According to r2SCAN, Se replacing N at a screw-type threading dislocation with a c-type Burgers vector in hexagonal gallium mononitride (space group P63mc) (screw dislocation, b = [0001], line parallel to b, lowest-energy core configuration found, 1 defect per 10.4 Å of dislocation length) (remark: not checked against measurements) has a (+1/-1) transition level above the bulk valence band maximum for the defect at the dislocation core of 2.00 eV.
According to r2SCAN, Au on Si's site at the 90° Shockley partial in Si (space group Fd-3m) (Burgers vector 1/6⟨112⟩, line along ⟨110⟩, glide plane (111), core structure: glide set, with the single-period reconstruction, one defect per 15.4 Å of line) (remark: not checked against measurements) has a (+1/0) transition level above the bulk valence band maximum for the defect at the dislocation core of 0.12 eV, a (0/-1) transition level above the bulk valence band maximum for the defect at the dislocation core of 0.38 eV, an ε(+1/0) − E_VBM in the bulk of 0.14 eV and an ε(0/-1) − E_VBM in the bulk of 0.50 eV.
At the r2SCAN level, Na replacing Cd at a full screw dislocation in cubic cadmium(II) telluride (space group F-43m) (Burgers vector 1/2⟨110⟩, line along ⟨110⟩, core structure: shuffle set, in the middle of a six-membered ring, one defect per 18.5 Å of line) (remark: not checked against measurements) shows a (+1/-1) transition level above the bulk valence band maximum for the defect at the dislocation core of 0.27 eV.
At the HSE06 on r2SCAN geometries level, Cu_i at the 30° Ga-core Shockley partial in cubic gallium(III) antimonide (space group F-43m) (Burgers vector 1/6⟨112⟩, line along ⟨110⟩, glide plane (111), core structure: glide set, with its core atoms paired along the line, one defect per 17.3 Å of line) (remark: not checked against measurements; includes the potential of a charged line, which depends on the cell; an electronic state is unsure) shows a (+1/-1) transition level above the bulk valence band maximum for the defect at the dislocation core of 0.63 eV.